Calculated properties

Compound; Symmetry; System; Functional; Result
tetragonal Mg-Nb-Ni compound MgNb2Ni3; P4/mmm, #123; -1.6% (001) biaxial strain; LDA; density of states within about 0.2 eV of the Fermi energy 0.659 states/eV per atom
tetragonal cesium zinc bismuth arsenide CsZn4BiAs2; P4/mmm, #123; under uniaxial strain of +2% in the [001] direction; LDA; softest optical mode frequency at q = 0 (negative if unstable) -41.46 cm⁻¹
TiNiSi4; P4/mmm; -; HSE06; density of states within about 0.2 eV of the Fermi energy 0.284 states/eV per atom
tetragonal strontium iridium copper carbide Sr2IrCuC; P4/mmm, #123; -; LDA; density of states within about 0.2 eV of the Fermi energy 0.366 states/eV per atom